DFT results

Calculations on a neutral Ca interstitial in CaPt3P in I4mm (25-atom cell) with TM yield an electronic density of states near the Fermi level (within about 0.4 eV) of 0.378 states/eV per atom.
With GGA-PBEsol, we obtain for a Cu_Pd× center in V3PdCu in I4mm (25-atom cell) an electronic density of states near the Fermi level (within about 0.4 eV) of 0.888 states/eV per atom.
With GGA-PBEsol, we obtain for a v_Ru× center in LaRuSn in C2/m (36-atom cell) an electronic density of states near the Fermi level (within about 0.4 eV) of 0.530 states/eV per atom.
With HSE12, we obtain for ScRhCoIn in F-43m an electronic density of states near the Fermi level (within about 0.4 eV) of 0.161 states/eV per atom.